First-principles data

Formula; Symmetry; Functional; Result
Cs2RbKBr4; P2/m, no. 10; r2SCAN+rVV10; "shortest K–Br bond length 3.34 Å; shortest Rb–Br bond length 3.41 Å; shortest Cs–Br bond length 3.56 Å"
Ba4MnSb4; P4_2/nmc, no. 137; r2SCAN+rVV10; "shortest Mn–Sb bond length 2.67 Å; shortest Ba–Mn bond length 3.49 Å"
Zr9S2; I41/amd; r2SCAN; "shortest Zr–S bond length 2.58 Å; nearest-neighbour Zr–Zr distance 2.87 Å"
PrTeI; Pmmn, no. 59; r2SCAN+rVV10; "shortest Pr–I bond length 3.17 Å; shortest Pr–Te bond length 3.25 Å"
KBa2LaS4; P2/m, no. 10; r2SCAN+rVV10; "shortest La–S bond length 2.91 Å; shortest Ba–S bond length 3.09 Å; shortest K–S bond length 3.10 Å"
Sc2NiRu5B2; P4/mbm, no. 127; r2SCAN; "shortest Ru–B bond length 2.18 Å; shortest Ni–Ru bond length 2.54 Å; shortest Sc–B bond length 2.60 Å"
C15H12Cl2N2; P-1, no. 2; r2SCAN+rVV10; "shortest C–H bond length 1.08 Å; nearest-neighbour C–C distance 1.38 Å; shortest C–N bond length 1.42 Å; shortest C–Cl bond length 1.74 Å"
ScTaB4; P6/mmm, no. 191; r2SCAN; "nearest-neighbour B–B distance 1.78 Å; shortest Ta–B bond length 2.45 Å; shortest Sc–B bond length 2.50 Å"
Li2PuSn3Se6; C2/m, no. 12; r2SCAN+rVV10; "shortest Li–Se bond length 2.81 Å; shortest Pu–Se bond length 2.82 Å; shortest Sn–Se bond length 2.91 Å"
Ru4Pt3; I4/mmm, no. 139; r2SCAN; "nearest-neighbour Ru–Ru distance 2.59 Å; nearest-neighbour Pt–Pt distance 2.71 Å"
hafnium diarsenide; P4/nmm, no. 129; r2SCAN; "nearest-neighbour As–As distance 2.65 Å; shortest Hf–As bond length 2.80 Å"
Sr2LaF8; Immm, no. 71; r2SCAN; "nearest-neighbour F–F distance 2.01 Å; shortest La–F bond length 2.47 Å; shortest Sr–F bond length 2.49 Å"
Rb2Pa2PuSe6; C2/m, no. 12; r2SCAN+rVV10; "shortest Pa–Se bond length 2.89 Å; shortest Pu–Se bond length 2.97 Å; shortest Rb–Se bond length 3.44 Å"
C18H13Cl2NO2; P-1, no. 2; r2SCAN+rVV10; "shortest C–H bond length 1.08 Å; shortest C–O bond length 1.21 Å; shortest C–N bond length 1.30 Å; nearest-neighbour C–C distance 1.37 Å; shortest C–Cl bond length 1.74 Å"
CaNiGe2O6; P2_1/c, no. 14; r2SCAN+U; "shortest Ge–O bond length 1.71 Å; shortest Ni–O bond length 2.02 Å; shortest Ca–O bond length 2.33 Å"
TaSeS2; Pnma, no. 62; r2SCAN; "shortest Ta–S bond length 2.48 Å; shortest Ta–Se bond length 2.60 Å"